Simulation summary

Formula  Case  Theory  Remark  Quadrupole coupling eQVzz/h of ⁹¹Zr [MHz]
m-zirconium(IV) oxide  complex of a lanthanum atom occupying a zirconium lattice site and a tantalum atom occupying a zirconium lattice site (LaZr–TaZr), charge +1, spin 1/2, about C1 symmetry, nucleus: Zr with 7 O at 2.01 to 2.71 Å, 2.71 Å from the atom with the most spin  PBEsol on HSE06 geometries  not checked against measurements; a lower, rearranged state exists; the sign means little, as η is near 1  -25.4